First-principles data

Calculations on the reaction Hf(OiPr)4 → Hf(OiPr)3* + OiPr* (Hf(OiPr)4 = tetraisopropoxohafnium) on a-HfO2 (6.7 OH/nm²) (supercell area of 2.39 nm²) with rev-vdW-DF2//r²SCAN+rVV10 (remark: r2SCAN+rVV10 missed its lab check on barriers; one patch of a glass that a learned potential made; other bonds change too; the saddle may be that of another motion) yield an activation barrier from the adsorbed state of 1.54 eV and an apparent barrier (transition state vs. separated reactants) of -1.32 eV.